pristine TiN(100), O atom (bonded to C and Hf, and to Ti of the surface; one of 4 alike) of intact adsorbed Hf(OMe)4, surface coverage 0.86 nm⁻²; r2SCAN ΔSCF on r2SCAN+rVV10 geometries (remark: not checked against measurements; the hole is probably overscreened in this small cell); core-level O 1s binding-energy shift (relative to O bonded to C and Hf in gaseous Hf(OMe)4, after adding the adsorbate-free surface's work function) -1.66 eV; final-state (screening) part of the O 1s shift (relative to O bonded to C and Hf in gaseous Hf(OMe)4, after adding the adsorbate-free surface's work function) -2.16 eV
amorphous SiO2 with 4.1 OH per 100 Å² of surface, bis(ethylcyclopentadienyl)ruthenium adsorbed on a full inhibitor layer of acetic acid (bound by AcOH + OH* → C2H3O2* + H2O; 3.4 per nm²), in-plane cell area 1.45 nm²; rev-vdW-DF2//r2SCAN+rVV10 (remark: not checked against measurements; one patch of a glass that a learned potential made; the slab has a lower form); molecular adsorption energy, E(surface + molecule) − E(surface) − E(molecule) -0.74 eV
thermal (plasma-free) ALD of Co on Co(0001), Co(CO)3(NO) + HCHO chemistry, doses: 10 Pa for 2 s then 100 Pa for 10 s, with 5 s purges; a mean-field microkinetic model on RPBE//rev-vdW-DF2 (worse than guessing on published processes) (remark: this model missed its lab check; the model has no sink for the precursor's carbon, so any that stays limits growth; no sign that the precursor is stable; saturation is unsure, as dense layers rebuild the surface); ALD process window, max. temperature (50–400 °C scanned) 375 °C
one O2 molecule on free-standing monolayer 1H-WSe2 with two Se vacancies, one in each face and as close as they can be, dissociated and chemisorbed; r2SCAN+rVV10 (remark: one such state, which may not be the lowest); centre-of-mass distance to the sheet's mid-plane 0.00 Å; in-plane separation between the molecular center of mass (COM) and the center of the defect 0.00 Å; Bader charge of the molecule's atoms together -2.18 e; smallest separation between oxygen in the molecule and tungsten in the sheet 2.07 Å; O-O distance between the molecule's formerly bonded atoms 2.343 Å; maximum atomic displacement in the sheet 0.09 Å
adsorbate-free Ru(0001), C atom (in C5O5W; bonded to O and W, and to Ru of the surface) of reacted W(CO)6 (split into C5O5W (on Ru) and CO (on Ru)), surface coverage 0.99 nm⁻²; PBEsol ΔSCF on r2SCAN+rVV10 geometries (remark: its lab check passed, but had no case like this; other products may be lower); C 1s XPS peak position on a Fermi-referenced binding-energy scale calibrated with one measured line 285.39 eV
gas-phase reaction Cu(dmap)2 → Cu(dmap) + dmap, dmap: 1-dimethylamino-2-propoxide; RPBE//PBE0-D3(BJ) (remark: not checked against measurements); ΔHr(T = 298 K) 244.9 kJ mol⁻¹
CNH adsorbed on the Si/Ti-terminated Ti5Si3(0001) surface; optB88-vdW//rev-vdW-DF2 (remark: the same calculation in rev-vdW-DF2 missed its lab check; the program warned about an electronic state); reaction energy to form it from the gases CH4, NH3 and H2 0.15 eV
Al3Ti [I4/mmm], interstitial Al, Al-Al dumbbell on Al's site, oriented about ⟨001⟩, D022 structure; r²SCAN; defect relaxation volume (108-site supercell) 22.0 Å^3
GaN, N_i defect, charge +2, spin 1/2, about C1 symmetry, nucleus: N with 1 N at 1.18 Å and 2 Ga at 2.05 Å, part of the defect, 1.18 Å from the atom with the most spin; PBEsol on HSE06 geometries; a_iso(¹⁴N) -0.41 MHz; axial part b of the ¹⁴N hyperfine interaction (A∥ = a_iso + 2b) 14.6 MHz; CQ(¹⁴N) 3.87 MHz; net unpaired spin inside the atomic Voronoi polyhedron 0.256 electrons
Si(110):H (1 H per top Si), etch step (*Si)(*SiH)2SiCl + HCl(g) → (*SiH)2SiCl2 + *SiH (HCl breaking the Si-Si back bond), A_cell = 1.25 nm²; rev-vdW-DF2//r2SCAN+rVV10 (remark: r2SCAN+rVV10 missed its lab check on barriers); E(TS) − E(adsorbed reactants) 2.11 eV; transition-state energy relative to the separated reactants 1.93 eV; reverse activation barrier 2.37 eV
Al-rich antiphase boundary on (1 0 1) with displacement vector 1/2[1 -1 0] in L12 Al3Li; r²SCAN; site-to-nucleus distance of the largest interstitial site 2.00 Å
Cu [Fm-3m, no. 225], interstitial carbon atom paired with a substitutional sulfur atom on the copper site, 108-atom host supercell, defects separated by 3.43 Å, no host atom adjacent to both, 6 copper atoms next to the carbon; r²SCAN; change in total relaxation volume on association of the two defects 1.1 Å^3; largest displacement among the host lattice atoms 0.14 Å; C Bader charge -0.95 e; closest C-Cu contact 1.90 Å; S Bader charge -0.73 e; closest S-Cu contact 2.33 Å
amorphous Ga-Zn mixed oxide with a molar Ga-to-Zn ratio of 2:1, O atom (of those within 4 Å) whose 1s level changes most at an O vacancy holding one H (charge +1); LAK ΔSCF on r2SCAN geometries (remark: not checked against measurements; a learned potential made the glass; some sites include a lasting rearrangement of the glass); 1σ scatter in ΔEB(O 1s) over 6 sites 0.72 eV
InN(0001)-(2×2)-In_ad, clean surface, neutral Mg atom on In's site, in-plane supercell area 1.30 nm²; rev-vdW-DF2//r2SCAN+rVV10 (remark: r2SCAN+rVV10 missed its lab check; includes a rearrangement of the surface; its electronic state is in doubt; the polar slab has an unscreened field); segregation energy from the fifth atomic layer to the top atomic layer (a site that bears an adatom) (negative if favourable) -0.61 eV
H adsorbed on Ge(111):Cl, one Cl per top Ge atom, coverage of 0.80 nm⁻²; RPBE-D3//r2SCAN+rVV10 (remark: not checked against measurements; distant slab atoms move, so it may depend on the cell's size; at best metastable, as a reacted form is lower in r2SCAN+rVV10); E_slab+ads − E_slab − E_ads,free -0.58 eV; adsorption energy using one-half the total energy of free H2 as the zero 1.71 eV
cation-deficient wurtzite Zn0.67Mg0.33O with 6.25% of cation sites vacant to compensate Y on 12.5% of cation sites, σ = 0, single SQS configuration, Zn23Mg16Y6O48; r²SCAN (remark: the same calculation in r2SCAN+rVV10 missed its lab check); high-frequency relative permittivity ε∞ perpendicular to c 3.55; ε∞ parallel to c 3.58
amorphous In-Ga-Zn oxide (In:Ga:Zn = 1:2:1), O atom (bonded to 2 In and 1 Ga at 1.93 to 2.21 Å), defect-free, quenched sample 1; LAK on r2SCAN geometries (remark: such values missed their lab check; a learned potential made the glass; the sign means little, as η is near 1); ¹⁷O C_Q -3.12 MHz
dissociation step *CHCHCHCHC → *CHCHC + *C2H2 on the (321) facet of Mo; harmonic transition-state theory on r2SCAN+rVV10//rev-vdW-DF2 (remark: the same calculation in rev-vdW-DF2 missed its lab check on barriers); log10 k_fwd (s⁻¹) at 200 °C 5.0; log10 k_fwd (s⁻¹) at 300 °C 6.4; log10 k_fwd (s⁻¹) at 400 °C 7.4; lg(k_rev/s⁻¹) at 300 °C, site-normalised, unit coverages 0.2
HNMe2 adsorbed on bare wurtzite ZnO(10-10), intact molecule, surface coverage 0.75 nm^-2; rev-vdW-DF2//r2SCAN+rVV10; E_slab+ads − E_slab − E_ads,free -1.60 eV
hydroxylated (-111) surface of monoclinic ZrO2 with 2.3 terminal OH/nm², 2.3 bridging OH/nm² and 2.3 H2O/nm², band of the O-H stretch of OH bonded to Zr (3 modes per cell), 1.3 nm² per periodic cell; GGA-PBEsol (remark: not checked against measurements); infrared intensity per cell for polarization perpendicular to the surface 23 km/mol
hydroxylated monoclinic HfO2(-111), with 2.3 terminal OH and 2.3 bridging OH per nm², surface O atom (bonded to Hf, and to Hf of the adsorbate; accepting an H bond from O; level with the adsorbate-free surface's top heavy atom) beside the adsorbed product of the step O-Hf(NEt2)3* + H2O → O-Hf(NEt2)2(OH)* + HNEt2 (earlier: Hf(NEt2)4 binds at O-H and loses NEt2 as HNEt2), coverage 0.76 per nm²; PBEsol ΔSCF on r2SCAN+rVV10 geometries (remark: its lab check passed, but had no case like this; the product may have lower forms); oxygen 1s ionisation energy referred to the adsorbate-free surface's vacuum level after calibration against a single measured line 535.10 eV; ΔEB(O 1s) relative to the substrate line -0.25 eV
Rh(111) with an adatom, reaction Rh(HCOO)3* → Rh(HCOO)3(g) at the added Rh atom (originally bonded to 3 Rh), 1.55 nm² cell; r2SCAN+rVV10 (remark: not checked against measurements; a state may be metastable; r2SCAN+rVV10's magnetism here may be an artefact); E_des of the etch product 3.85 eV
the gas-phase reaction SiCl2(CH3)2 → SiCl(CH2)(CH3) + HCl; ωB97M-V//PBE0-D3(BJ) (remark: this method missed its lab check on main-group barriers; the saddle lies below the separated products); transition-state enthalpy relative to reactants at 298 K, one step 325.4 kJ mol⁻¹
polar orthorhombic (Pca21) Hf0.5Zr0.5O2 with Ce on 12.5% of the cation sites, stress-free, one quasi-random Hf14Zr14Ce4O64 cell; DFT-LDA; εr^S (static, mean) 25.6; static dielectric constant along the long a axis at fixed strain 22.2; constant-strain static dielectric constant, b-axis component 27.1; εc at fixed strain (static, polar axis) 27.4